DFT results

[PBEsol at r2SCAN's lattice] monoclinic HfO2, complex formed by a niobium dopant on a hafnium site and a silicon dopant on a hafnium site (NbHf–SiHf), q = +1, point group C1: mean distance from Si to 3 O neighbours (for the defect's Si) = 1.679 Å